Computed values

Compound & Space group & System & Functional & Result \\
\hline
RuCoNi2Si8 & Fmmm, no. 69 & Zn_Ni defect, on 1 of 4 sublattice sites & HSE & electronic density of states near the Fermi level (within about 0.4 eV) 0.187 states/eV per atom \\
Y8As4P3S & R-3m & Sb substituting for P, 1 in 6 & r2SCAN+SOC & electronic density of states near the Fermi level (within about 0.4 eV) 0.164 states/eV per atom \\
Ca2HfIr3 & P6_3/mmc, no. 194 & - & rMS-RPBEl & electronic density of states near the Fermi level (within about 0.4 eV) 0.653 states/eV per atom \\
HgMoNi2 & P4/mmm, no. 123 & - & optB88-vdW & electronic density of states near the Fermi level (within about 0.4 eV) 0.757 states/eV per atom \\
NiAs-type aluminium phosphide & P6_3/mmc, no. 194 & - & mBEEF & electronic density of states near the Fermi level (within about 0.4 eV) 0.157 states/eV per atom \\
ScPd2Ni & P4/mmm & - & r²SCAN & electronic density of states near the Fermi level (within about 0.4 eV) 0.646 states/eV per atom; spin polarisation near the Fermi level -49.25 %; maximum local spin moment 0.446 Bohr magnetons \\
Hf2Zr3CrN6 & P-3m1, no. 164 & Mo_Hf defect, on 1 of 6 sublattice sites & GGA-PBEsol & electronic density of states near the Fermi level (within about 0.4 eV) 0.307 states/eV per atom; spin polarisation near the Fermi level -12.24 %; maximum local spin moment 1.805 Bohr magnetons \\
L12 Pt3Sn & Pm-3m, no. 221 & - & rVV10 & electronic density of states near the Fermi level (within about 0.4 eV) 0.347 states/eV per atom \\